DFT results

the ordered In₀.₂Al₀.₈P₀.₈As₀.₂(112̄0) surface in R3m (4.0 Å film) was studied in HISS, where its calculated smallest valence-to-conduction band gap at the same k-point equals 3.238 eV.
the Ca₂NF(001) surface in Fd3̄m (7.4 Å film) was studied in r2SCAN+D3(BJ), where its calculated smallest valence-to-conduction band gap at the same k-point equals 1.549 eV.
the Ca₆Sn₂O(101̄0) surface in P3̄m1 (11.9 Å film) was studied in HISS, where its calculated smallest valence-to-conduction band gap at the same k-point equals 0.635 eV.
the Ga₄BNP₄(010) surface in Cm (5.4 Å film) was studied in DFT (PBEsol), where its calculated smallest valence-to-conduction band gap at the same k-point equals 0.551 eV.
the Pb₂PdCl₆(001) surface in P2₁/c (12.1 Å film) was studied in r2SCAN meta-GGA, where its calculated smallest valence-to-conduction band gap at the same k-point equals 1.818 eV.
The (11-20) surface of SnGe4SSe4 in R3m (3.9 Å film) was studied in HSE06 hybrid DFT, where its calculated smallest valence-to-conduction band gap at the same k-point equals 1.585 eV.
Within HSE12s, the TiSiC₂(100) surface in P4̄m2 (7.9 Å film) is found to have a calculated smallest valence-to-conduction band gap at the same k-point of 1.172 eV.
Within HSE06 hybrid DFT, FeAs₄ in C2/m is found to have a calculated smallest valence-to-conduction band gap at the same k-point of 0.837 eV.
Within GW (G₀W₀@r2SCAN), Y₂Ge₃N₄O₃ in P4̄2₁m is found to have a calculated smallest valence-to-conduction band gap at the same k-point of 4.130 eV.
Within HSE06+D3, B₂S₂O₉ in C2 is found to have a calculated smallest valence-to-conduction band gap at the same k-point of 9.540 eV.
A sheet of YFBr2 in Immm (4 layers) was studied in HSEsol, where its calculated smallest valence-to-conduction band gap at the same k-point equals 4.988 eV.
the Cs₃IrF₆(010) surface in C2/m (9.6 Å film) was studied in DFT (PBEsol), where its calculated smallest valence-to-conduction band gap at the same k-point equals 1.887 eV.
the HgP₂(100) surface in Pna2₁ (9.8 Å film) was studied in HSE06 hybrid DFT, where its calculated smallest valence-to-conduction band gap at the same k-point equals 2.136 eV.
the BaSr₂O₃(100) surface in Immm (9.2 Å film) was studied in DFT (PBEsol), where its calculated smallest valence-to-conduction band gap at the same k-point equals 1.625 eV.
Within HSEsol, the LaNiBi(110) surface in F4̄3m (4.7 Å film) is found to have a calculated smallest valence-to-conduction band gap at the same k-point of 1.035 eV.
the Ga₄NP₂As(112̄0) surface in P3m1 (9.3 Å film) was studied in HSE06 hybrid DFT (remark: doubtful: the cells may differ in a second way, such as a distortion that only some of them made, so their differences needn't come from the stated change), where its calculated smallest valence-to-conduction band gap at the same k-point equals 1.836 eV.